K3SbSe4 [R3c] by HSE06@PBE => calculated energy gap between occupied and unoccupied states 2.316 eV
trigonal InGa3S4 [P3m1], Cl_S (site 1 of 4), 25% Cl by PBE+D3 => calculated energy gap between occupied and unoccupied states 0.000 eV
tetragonal InGa3Sb4 [P-4m2] by DFT (r2SCAN) => calculated energy gap between occupied and unoccupied states 0.177 eV
monoclinic NbAsP [C2/m] by DFT (r2SCAN) => calculated energy gap between occupied and unoccupied states 0.000 eV
trigonal Ga3PAsSb [P3m1] by hybrid DFT (HSE06) => calculated energy gap between occupied and unoccupied states 0.174 eV
monoclinic Ge4Si [C2/m] by DFT-PBE => calculated energy gap between occupied and unoccupied states 0.189 eV
trigonal Ga4Al2SbAs5 [P3m1] by DFT-PBEsol => calculated energy gap between occupied and unoccupied states 0.000 eV
monoclinic Si6Ge5C [Cm], v_Si (q = 0) (site 3 of 4), 36-atom cell by DFT-PBEsol => calculated energy gap between occupied and unoccupied states 0.000 eV
cubic CdO [Fm-3m], F_O, 1 in 16 by DFT (LDA) => calculated energy gap between occupied and unoccupied states 0.000 eV
trigonal W4SSe7 [P3m1], W_i (q = 0), 36-atom cell by GFN1-xTB (tight binding) => calculated energy gap between occupied and unoccupied states 0.000 eV
CrSiTe3 [R-3], Fe substituting for Si, 1 in 6 by rev-vdW-DF2 (remark: doubtful: the moment doesn't fit the electron count, so bands are partly filled on this k-mesh) => calculated energy gap between occupied and unoccupied states 0.000 eV
AlSb [F-43m], Pb substituting for Al, 25% Pb by SCAN => calculated energy gap between occupied and unoccupied states 0.000 eV
monoclinic Pb2SnSe3 [P2/m], v_Se (q = 0) (site 4 of 4), 24-atom cell by HSEsol => calculated energy gap between occupied and unoccupied states 0.000 eV
orthorhombic Sn2S3Se [Imm2], P_S (site 3 of 3), 1 in 12 by DFT-PBE => calculated energy gap between occupied and unoccupied states 0.139 eV
triclinic Ge3Sc2Se3Te3 [P-1], S_Se (6-fold site), 1 in 9 by DFT (LDA) => calculated energy gap between occupied and unoccupied states 0.000 eV
CuAu-ordered Ga2PAs [P-4m2], v_As (q = 0), 32-atom cell by rSCAN (remark: doubtful: the moment doesn't fit the electron count, so bands are partly filled on this k-mesh) => calculated energy gap between occupied and unoccupied states 0.000 eV
SnSi7 [R3], Al substituting for Sn, 25% Al by DFT-PBE => calculated energy gap between occupied and unoccupied states 0.000 eV
rhombohedral InAlAsBi [R3m] by BLYP => calculated energy gap between occupied and unoccupied states 0.000 eV
monoclinic Ga4AlSb5 [Cm], v_Sb (q = 0) (site 5 of 5), 30-atom cell by DFT (LDA) => calculated energy gap between occupied and unoccupied states 0.000 eV
tetragonal SiC7 [P-42m], v_C (q = 0) (site 2 of 3), under -1% of biaxial strain in the (001) plane, 32-atom cell by PBE0@PBE => calculated energy gap between occupied and unoccupied states 2.316 eV
In3Ga3As4Sb2 [P1], neutral Ga-on-As antisite (site 4 of 4), 24-atom cell by DFT-PBEsol => calculated energy gap between occupied and unoccupied states 0.000 eV
LiH [Fm-3m], Ni substituting for Li, 12.5% Ni by DFT-PBEsol (remark: doubtful: the moment doesn't fit the electron count, so bands are partly filled on this k-mesh) => calculated energy gap between occupied and unoccupied states 0.000 eV
wurtzite SiGe [P6_3mc], As_Ge, 25% As by DFT (r2SCAN) => calculated energy gap between occupied and unoccupied states 0.000 eV
Ga2AlAs3 [P3m1], neutral As vacancy (next to 4 Ga), 24-atom cell by revPBE (remark: doubtful: the moment doesn't fit the electron count, so bands are partly filled on this k-mesh) => calculated energy gap between occupied and unoccupied states 0.000 eV
monoclinic Sn4Ge3Si5 [Cm] by PBE0 (remark: doubtful) => calculated energy gap between occupied and unoccupied states 1.342 eV
triclinic Hf2TiVO8 [P1], neutral vanadium-on-hafnium antisite (site 2 of 2), 36-atom cell by hybrid DFT (HSE06) => calculated energy gap between occupied and unoccupied states 2.785 eV, net spin magnetisation per cell 4 Bohr magnetons, largest single-site spin moment (m_max) 0.788 Bohr magnetons
rhombohedral PbCdSeTe [R3m] by DFT-PBE => calculated energy gap between occupied and unoccupied states 0.086 eV
rock-salt ScN [Fm-3m], Si_N, 1 in 16 by DFT-PBE => calculated energy gap between occupied and unoccupied states 0.000 eV
GeSi9 [Cm], In substituting for Si (site 1 of 9), 1 in 27 by mBJ => calculated energy gap between occupied and unoccupied states 0.000 eV
InAlSbAs [P3m1], Te substituting for As, 25% Te by DFT-PBEsol => calculated energy gap between occupied and unoccupied states 0.000 eV
alpha-SnS [Pnma], Ga substituting for Sn, 25% Ga by DFT (LDA) => calculated energy gap between occupied and unoccupied states 0.000 eV
triclinic In6P5Sb [P1], v_In (q = 0) (site 2 of 6), 36-atom cell by rev-vdW-DF2 => calculated energy gap between occupied and unoccupied states 0.000 eV